Q: What does r2SCAN give for Fe2Te3S (Pm)?
A: The computed band-gap energy is 0.00 eV.

Q: What does HSE06 give for PbCuScSe2S (Cmcm, No. 63)?
A: The computed band-gap energy is 2.05 eV.

Task: estimate the HSE06 result for RaSn(BO3)2 (R-3, No. 148).
Answer: computed band-gap energy 5.50 eV

Task: estimate the HSE06 result for C24H16HgMn2N4S6Sb2 (P-1, No. 2).
Answer: computed band-gap energy 2.01 eV

Task: estimate the r2SCAN+rVV10 result for Sr10As4O3 (I4/mmm).
Answer: computed band-gap energy 0.00 eV

Task: estimate the HSE06 result for ordered In0.5Al0.5Sb (I-42d, No. 122).
Answer: computed band-gap energy 1.33 eV

Task: estimate the HSE06 result for C26H32N6NiO8 (P-1, No. 2).
Answer: computed band-gap energy 3.50 eV

Q: What does HSE06 give for Y6NiBr10 (P-1)?
A: The computed band-gap energy is 0.85 eV.

Q: What does r2SCAN+U give for AcCr(PO4)2 (P-3, No. 147)?
A: The computed band-gap energy is 3.80 eV.

Q: What does HSE06 give for Cu2ZrTe2Se (C2/m, No. 12)?
A: The computed band-gap energy is 0.26 eV.

Task: estimate the HSE06 result for Y3Ag3HfSe8 (R-3m, No. 166).
Answer: computed band-gap energy 2.07 eV

Task: estimate the HSE06 result for K4Y3NpS8 (R-3m, No. 166).
Answer: computed band-gap energy 1.87 eV

Q: What does HSE06 give for CaBeSiO4 (Cm)?
A: The computed band-gap energy is 6.08 eV.

Task: estimate the HSE06 result for CsPuVS4 (P21/m).
Answer: computed band-gap energy 1.41 eV

Q: What does r2SCAN give for YPd4Ge (Pmma, No. 51)?
A: The computed band-gap energy is 0.00 eV.

Task: estimate the HSE06 result for AgTeSe3 (C2/m).
Answer: computed band-gap energy 0.00 eV

Task: estimate the HSE06 result for Sr2Hf3O8 (C2/m).
Answer: computed band-gap energy 5.95 eV

Task: estimate the r2SCAN result for La2Co5Ga4 (Fmmm, No. 69).
Answer: computed band-gap energy 0.00 eV

Q: What does GW (G₀W₀@r2SCAN) give for CaGeN2 (I-42d, No. 122)?
A: The computed band-gap energy is 4.33 eV.

Q: What does HSE06 give for BiInV2O8 (P-3m1, No. 164)?
A: The computed band-gap energy is 4.09 eV.

In experiments on RuS2 (Pa-3), the band gap is 1.38 eV.
Q: What does HSE06 give for pyrite-type RuS2 (Pa-3, No. 205)?
A: The computed band-gap energy is 1.73 eV.

Q: What does HSE06 give for AgCuSc2O4 (P-6m2, No. 187)?
A: The computed band-gap energy is 3.07 eV.

Task: estimate the HSE06 result for Cs3Sr2CaBr9 (P-3m1).
Answer: computed band-gap energy 5.52 eV

Q: What does HSE06 give for AgRuH2Cl8 (P-1, No. 2)?
A: The computed band-gap energy is 0.76 eV.